DFT results

According to PBEsol, the (111) surface of GdPt3 [Pm-3m] (4.7 Å film) has an average nearest-neighbor distance of 2.774 Å, a film thickness t from the outermost nuclear positions of 2.905 Å and a minimum interatomic distance of 2.727 Å. According to rev-vdW-DF2, a sheet of TiCrS4 [P2/m] (1 layer) has an average nearest-neighbor distance of 2.358 Å, a thickness d from the bottommost to the topmost atom of 2.897 Å, a lattice parameter a of 3.339 Å and a lattice parameter b of 5.620 Å. At the PBEsol level, the (110) surface of TiSnSe4 [Imma] (10.4 Å film) shows an average nearest-neighbor distance of 2.512 Å, a film thickness t from the outermost nuclear positions of 8.648 Å and a minimum interatomic distance of 2.399 Å. At the PBE level, the CaMnO3 (100) surface [Pnma] (5.4 Å thick layer) (remark: not the ground state) shows an average nearest-neighbor distance of 1.902 Å, a film thickness t from the outermost nuclear positions of 4.605 Å and a minimum interatomic distance of 1.736 Å.